## amorphous SiO2 with 4.1 F per nm², C atom (in C3H6O; bonded to O and 2 C, and to O of the surface) of reacted acetone (inserted into a surface Si-O bond), coverage 0.69 per nm²
PBEsol ΔSCF on r²SCAN+rVV10 geometries results
remark: its lab check passed, but had no case like this; one small patch, and a learned potential made the glass; the surface is metastable, as it has a lower form; other products may be lower
C 1s core-electron binding energy (CEBE) from the adsorbate-free substrate's vacuum level on a scale anchored to one measured line: 294.41 eV